DFT results

r2SCAN meta-GGA gives Ba3SrIr2O8 (space group Amm2) (remark: doubtful: the cell and its end members may not have kept one structure) an enthalpy of mixing ΔH$_{mix}$ from the I4/mmm end members Ba$_{2}$IrO$_{4}$ and Sr$_{2}$IrO$_{4}$ of 6.055 meV/atom.